Within LAK on r2SCAN geometries, an O atom (bonded to 1 In and 2 Ga; 2.62 Å from the defect) at an O vacancy holding one H (charge +1; as H on metal; the missing O was bonded to 1 In, 1 Ga and 2 Zn; nearest metals Ga at 1.9 Å, In at 2.3 Å, Zn at 2.6 Å, Zn at 3.1 Å and In at 3.6 Å) in InGaZnO4 (amorphous) (remark: such values missed their lab check; a learned potential made the glass; includes a lasting rearrangement of the glass) is found to have a ¹⁷O quadrupolar coupling constant C_Q of 4.45 MHz.